Calculated properties

We ran r2SCAN on orthorhombic Er2GaTe (space group Cmcm) and found that its shear modulus G is 44 GPa and its tensile modulus is 110 GPa.
When tetragonal MgMn5O8 (space group I-4m2) is calculated with r2SCAN+rVV10, the shear modulus G is 53 GPa and the tensile modulus is 141 GPa.
We ran r2SCAN+rVV10 on tetragonal Sr4LaTe5 (space group I4/mmm) and found that its shear modulus G is 25 GPa and its tensile modulus is 62 GPa.
When AuSi (space group Cmcm) is calculated with r2SCAN, the shear modulus G is 29 GPa and the tensile modulus is 77 GPa.
We ran r2SCAN+rVV10 on tetragonal Y4BiTe7 (space group P-4m2) and found that its shear modulus G is 30 GPa and its tensile modulus is 79 GPa.
We ran r2SCAN on tetragonal Zr5VSb2 (space group I4/mcm) and found that its shear modulus G is 52 GPa and its tensile modulus is 135 GPa.
When monoclinic Sr7Mn4O13 (space group P21/c) is calculated with r2SCAN+U, the shear modulus G is 54 GPa and the tensile modulus is 135 GPa.
When orthorhombic ordered Mg0.5Zn0.5Se (space group Pmn21) is calculated with r2SCAN+rVV10, the shear modulus G is 22 GPa and the tensile modulus is 59 GPa.